Computed values

compound, functional, remark, result
amorphous Si59Zr34Ba7 oxide, r2SCAN+rVV10, a learned potential made the glass, density 3.461 g/cm³; Young's modulus 70.4 GPa; mean coordination of the cations 4.87; mean bond length 1.946 Å; formation energy -3.20 eV/atom
amorphous Ge34Sb13Se30Te23, r2SCAN with HSE06's shift, "a learned potential made the glass; this method failed a lab check: Tauc gap, between like materials", calculated Tauc gap 0.868 eV
non-crystalline Si0.69Ta0.31OxNy (N/(N+O) = 0.14), DFT-r2SCAN, a learned potential made the glass, formation energy -2.593 eV/atom
amorphous In₁₁Sn₁₀.₆Al₈.₈Ge₆.₂O₆₃.₄, r2SCAN+rVV10, a learned potential made the glass, density 5.635 g/cm³; Young's modulus 120 GPa; mean coordination of the cations 5.31; mean bond length 2.003 Å; formation energy -2.08 eV/atom
non-crystalline As24Sb41Te35, r2SCAN+rVV10, a learned potential made the glass, density 5.820 g/cm³; Young's modulus 26.5 GPa; mean coordination 2.80; mean bond length 2.793 Å; formation energy 0.0645 eV/atom
non-crystalline Pb0.31Si0.21La0.19Te0.29O1.595, r2SCAN+rVV10, a learned potential made the glass, density 5.985 g/cm³; Young's modulus 41.9 GPa; mean coordination of the cations 4.97; mean bond length 2.244 Å; formation energy -2.14 eV/atom
a-Co62P18Zr20, DFT-r2SCAN, a learned potential made the glass, density 7.669 g/cm³; mean coordination 11.9; mean bond length 2.637 Å; formation energy -0.353 eV/atom
a-Co27Nb9Ni54Ti10, DFT-r2SCAN, a learned potential made the glass, density 8.515 g/cm³; mean bond length 2.551 Å; formation energy -0.0573 eV/atom
non-crystalline Al0.67B0.33OxNy (N/(N+O) = 0.38), r2SCAN+rVV10, a learned potential made the glass, density 2.854 g/cm³; Young's modulus 168 GPa; mean coordination of the cations 3.96; mean bond length 1.743 Å; formation energy -2.26 eV/atom
non-crystalline Zn0.65Ga0.35O1.175, r2SCAN+rVV10, a learned potential made the glass, density 5.350 g/cm³; Young's modulus 94.0 GPa; mean coordination of the cations 4.21; mean bond length 1.944 Å; formation energy -1.72 eV/atom
non-crystalline Hf0.94Nb0.06O2.03, DFT-r2SCAN, a learned potential made the glass, static dielectric constant 18.8
non-crystalline In0.81Zn0.12Al0.07O1.44, r2SCAN+rVV10, a learned potential made the glass, density 6.560 g/cm³; Young's modulus 106 GPa; mean coordination of the cations 5.37; mean bond length 2.123 Å; formation energy -1.85 eV/atom
non-crystalline Ta0.74Si0.14La0.12O2.31, r2SCAN+rVV10, a learned potential made the glass, density 6.859 g/cm³; Young's modulus 84.2 GPa; mean coordination of the cations 5.63; mean bond length 2.012 Å; formation energy -3.11 eV/atom
amorphous Ge10Si5S85, r2SCAN with HSE06's shift, a learned potential made the glass, refractive index at 1550 nm 2.029
non-crystalline Sn0.62Si0.26Zn0.12O1.88, DFT-r2SCAN, a learned potential made the glass, static dielectric constant 12.0
non-crystalline Sb27Se54Si19, r2SCAN with HSE06's shift, "a learned potential made the glass; this method failed a lab check: Tauc gap, between like materials", calculated Tauc gap 1.27 eV
amorphous Nb77Si23 oxide, r2SCAN+rVV10, a learned potential made the glass, density 3.746 g/cm³; Young's modulus 67.7 GPa; mean coordination of the cations 5.15; mean bond length 1.888 Å; formation energy -2.86 eV/atom
amorphous As24Ge24Se52, r2SCAN+D3, a learned potential made the glass, formation energy -0.0970 eV/atom
non-crystalline Si0.68Ca0.32OxNy (N/(N+O) = 0.58), r2SCAN+rVV10, a learned potential made the glass, density 2.941 g/cm³; Young's modulus 136 GPa; mean coordination of the cations 4.67; mean bond length 2.021 Å; formation energy -2.01 eV/atom
non-crystalline Ge45Se36Te19, r2SCAN+rVV10, a learned potential made the glass, density 4.980 g/cm³; Young's modulus 27.8 GPa; mean coordination 2.88; mean bond length 2.548 Å; formation energy -0.0821 eV/atom
non-crystalline Ta0.59Al0.28Ge0.13O2.155, r2SCAN with HSE06's shift, a learned potential made the glass, calculated Tauc gap 4.97 eV; refractive index at 633 nm 1.917
non-crystalline Hf0.64Sc0.36O1.82, r2SCAN with HSE06's shift, a learned potential made the glass, calculated Tauc gap 5.42 eV; refractive index at 633 nm 2.090
non-crystalline In0.51Ga0.27Si0.22O1.61, r2SCAN with HSE06's shift, a learned potential made the glass, refractive index at 633 nm 1.897
non-crystalline Mg0.5Si0.5O1.5, r2SCAN+rVV10, a learned potential made the glass, density 2.738 g/cm³; Young's modulus 90.1 GPa; mean coordination of the cations 4.40; mean bond length 1.846 Å; formation energy -2.98 eV/atom
non-crystalline Si0.8Ca0.2OxNy (N/(N+O) = 0.52), r2SCAN+rVV10, a learned potential made the glass, density 2.842 g/cm³; Young's modulus 139 GPa; mean coordination of the cations 4.43; mean bond length 1.913 Å; formation energy -2.01 eV/atom
amorphous Ta70Ba17Ge13 oxide, r2SCAN+rVV10, a learned potential made the glass, density 6.935 g/cm³; Young's modulus 78.6 GPa; mean coordination of the cations 6.00; mean bond length 2.161 Å; formation energy -2.95 eV/atom
amorphous As29Ge29Se42, r2SCAN with HSE06's shift, a learned potential made the glass, refractive index at 1550 nm 3.184
non-crystalline Hf0.77Nb0.23O2.115, r2SCAN+rVV10, a learned potential made the glass, density 8.178 g/cm³; Young's modulus 129 GPa; mean coordination of the cations 6.37; mean bond length 2.080 Å; formation energy -3.50 eV/atom
non-crystalline Sn0.51Zn0.18In0.17Ga0.14O1.665, r2SCAN+rVV10, a learned potential made the glass, density 6.372 g/cm³; Young's modulus 117 GPa; mean coordination of the cations 5.41; mean bond length 2.054 Å; formation energy -1.76 eV/atom
non-crystalline As16Se84, r2SCAN+rVV10, a learned potential made the glass, density 4.294 g/cm³; Young's modulus 13.5 GPa; mean coordination 2.15; mean bond length 2.389 Å
amorphous Zn60Sn32Al8 oxide, r2SCAN+rVV10, a learned potential made the glass, density 5.787 g/cm³; Young's modulus 114 GPa; mean coordination of the cations 4.80; mean bond length 2.004 Å; formation energy -1.78 eV/atom
non-crystalline Al0.75Hf0.15Sr0.1O1.525, r2SCAN with HSE06's shift, a learned potential made the glass, calculated Tauc gap 5.73 eV; refractive index at 633 nm 1.740